First-principles data

Crystal; System; Functional; Remark; Quadrupole coupling eQVzz/h of ²⁷Al [MHz]; Net spin on the atom (in its Voronoi cell) [electrons]
AlN; C_N–Mg_Al center, charge +1, spin 1/2, about C1 symmetry, nucleus: Al with 3 N at 1.85 to 1.90 Å and 1 C at 2.25 Å, 2.25 Å from the atom with the most spin; PBEsol on HSE06 geometries; this charge is never the stable one; 13.6; 0.040
α-Al2O3; C_O–Ga_Al center, charge -1, spin 1/2, about C1 symmetry, nucleus: Al with 5 O at 1.88 to 2.05 Å and 1 C at 1.89 Å, 1.89 Å from the atom with the most spin; r2SCAN on HSE06 geometries; -; -15.3; 0.011